DFT results

Crystal  Space group  Method  Result  experiment
chalcopyrite-type ZnGeP2  -  a calculation of effective masses (r2SCAN on HSE06's structure, without spin-orbit coupling)  mean hole mass 0.39 mₑ; density-of-states mass of the electrons 1.11 mₑ; electron mass in the lightest direction 0.31 mₑ; electron mass in the heaviest direction 0.47 mₑ; electrons' distance to the next band at their edge 0.39 eV; density-of-states mass of the holes 0.48 mₑ  hole mass = 0.5 m_e (chalcopyrite)
CaMn2As2  P-3m1  r2SCAN+rVV10, averaged at 300 K  mean hole mass 0.46 mₑ  -
thenardite-type Cd2SiO4  -  r2SCAN, averaged at 300 K  mean hole mass 3.46 mₑ  -
CaLu2Te4  P2/m  r2SCAN+rVV10, averaged at 300 K  mean hole mass 0.46 mₑ  -